DFT results

[r²SCAN] B in Si(001) at +3.5% strain under As at Δμ = −0.04 eV: surface formation energy = 0.590 J/m2, chemical potential at which the surface clears = -0.881 eV, mean surface stress ⟨f⟩ = 2.00 N/m, distance to the nearest boundary in the phase diagram = 0.76 eV, ΔE_seg = 0.0631 eV